compound	space group	system	functional	result
yttrium iron carbide (Y₂FeC₄)	Ibam	(110)-oriented surface, terminated by Y over C	r2SCAN	perpendicular relaxation of the outermost yttrium atoms away from the slab's central plane -0.23 Å
MgSn2O3	Pnma	(101) surface, ending in Sn (out of SnO) over O (out of Sn2O), Sn, O, Mg, O, 2 Sn (out of Sn2O), O (out of SnO) and O	r2SCAN	perpendicular relaxation of the outermost tin atoms away from the slab's central plane 0.07 Å
RbCrV2O7	P2/c	(100) surface, ending in half a plane of Rb over O	r²SCAN+U	perpendicular relaxation of the outermost rubidium atoms away from the slab's central plane -0.40 Å
thorium platinum germanide (ThPt₂Ge₂)	P4/nmm	(100)-oriented surface, terminated by ThPt₂Ge₂ over ThPt₂Ge₂	r2SCAN	perpendicular relaxation of the outermost thorium atoms away from the slab's central plane -0.26 Å; perpendicular relaxation of the outermost germanium atoms away from the slab's central plane 0.22 Å
calcium phosphide (CaP₄)	P2₁/c	(100)-oriented surface, terminated by half a plane of Ca over P	r2SCAN	perpendicular relaxation of the outermost calcium atoms away from the slab's central plane -1.20 Å
intermetallic Cu₂TiAl(110) surface	Fm3̄m	terminated by Cu₂TiAl over Cu₂TiAl	r2SCAN	perpendicular relaxation of the outermost copper atoms away from the slab's central plane -0.04 Å; perpendicular relaxation of the outermost titanium atoms away from the slab's central plane -0.01 Å; perpendicular relaxation of the outermost aluminum atoms away from the slab's central plane 0.02 Å
LaBi	Fm-3m	(100) surface, ending in LaBi over LaBi	r²SCAN+rVV10	perpendicular relaxation of the outermost lanthanum atoms away from the slab's central plane -0.10 Å; perpendicular relaxation of the outermost bismuth atoms away from the slab's central plane 0.05 Å
D1a WNi₄(110) surface	-	terminated by Ni over Ni and W	r2SCAN	perpendicular relaxation of the outermost nickel atoms away from the slab's central plane -0.11 Å
yttrium copper sulfide (YCuS₂)	Pnma	(100)-oriented surface, terminated by CuS over Y	r2SCAN	perpendicular relaxation of the outermost copper atoms away from the slab's central plane -0.94 Å; perpendicular relaxation of the outermost sulfur atoms away from the slab's central plane 0.22 Å
AgInTeSe(112̄0) surface	R3m	terminated by AgInTeSe over AgInTeSe	r²SCAN+rVV10	perpendicular relaxation of the outermost selenium atoms away from the slab's central plane -0.47 Å; perpendicular relaxation of the outermost indium atoms away from the slab's central plane -0.82 Å; perpendicular relaxation of the outermost tellurium atoms away from the slab's central plane 0.77 Å; perpendicular relaxation of the outermost silver atoms away from the slab's central plane -0.68 Å
rock-salt niobium(IV) carbide(110) surface	Fm3̄m	terminated by half a plane of NbC over NbC	r2SCAN	perpendicular relaxation of the outermost niobium atoms away from the slab's central plane -0.26 Å; perpendicular relaxation of the outermost carbon atoms away from the slab's central plane -0.06 Å
intermetallic NbRh₂(010) surface	Cmmm	terminated by half a plane of Rh over Nb	r2SCAN	perpendicular relaxation of the outermost rhodium atoms away from the slab's central plane -0.27 Å
cesium gold bromide (Cs₃Au₂Br₁₁)	P2₁/c	(001)-oriented surface, terminated by Br over Br and AuBr	r²SCAN+rVV10	perpendicular relaxation of the outermost bromine atoms away from the slab's central plane -0.02 Å
C11b TaNi₂(101) surface	-	terminated by Ni over Ta	r2SCAN	perpendicular relaxation of the outermost nickel atoms away from the slab's central plane -0.16 Å
intermetallic Pt₂In₃(101̄0) surface	P3̄m1	terminated by half a plane of In over PtIn	r2SCAN	perpendicular relaxation of the outermost indium atoms away from the slab's central plane 0.04 Å
calcium cobalt germanide (CaCo₂Ge₂)	I4/mmm	(103)-oriented surface, terminated by Co over Ge	r2SCAN	perpendicular relaxation of the outermost cobalt atoms away from the slab's central plane -0.28 Å